Calculated properties

Sc on Zr's site next to Ta on Zr's site in monoclinic ZrO2 [P21/c] (charge -1, spin 1/2, about C1 symmetry, nucleus: Zr with 7 O at 2.06 to 2.26 Å, 3.47 Å from the atom with the most spin) was studied in PBEsol on HSE06 geometries (remark: hardly checked against measurements for such a metal; the isotropic part lacks core polarization), where its axial ⁹¹Zr hyperfine coupling b (A∥ = a + 2b) equals -1.17 MHz.
Within DD-PBE0 on HSE06 geometries, F on O's site next to W on Hf's site in HfZrO4 [Pc] (polar orthorhombic phase, Hf and Zr in alternate (001) planes, charge 0, spin 3/2, on the O site with 2 Hf and 1 Zr at a mean 2.11 Å, about C1 symmetry, nucleus: Zr with 7 O at 2.04 to 2.29 Å, 3.42 Å from the atom with the most spin) (remark: hardly checked against measurements for such a metal; the isotropic part lacks core polarization) is found to have an axial ⁹¹Zr hyperfine coupling b (A∥ = a + 2b) of -0.32 MHz.
Within DD-PBE0 on HSE06 geometries, Zr on Hf's site next to interstitial O in monoclinic HfO2 [P21/c] (charge -1, spin 1/2, about C1 symmetry, nucleus: Zr with 8 O at 2.06 to 2.38 Å, part of the defect, 2.35 Å from the atom with the most spin) (remark: this charge is never the stable one; the isotropic part lacks core polarization) is found to have an axial ⁹¹Zr hyperfine coupling b (A∥ = a + 2b) of -0.43 MHz.
A La dopant on a Zr site paired with a N dopant on an O site (LaZr–NO) in zircon (ZrSiO4) (charge 0, spin 1, about Cs symmetry, nucleus: Zr with 7 O at 2.05 to 2.30 Å and 1 N at 2.29 Å, 2.29 Å from the atom with the most spin) was studied in HSE06 (remark: the ground state is unsure; the isotropic part lacks core polarization), where its axial ⁹¹Zr hyperfine coupling b (A∥ = a + 2b) equals 0.58 MHz.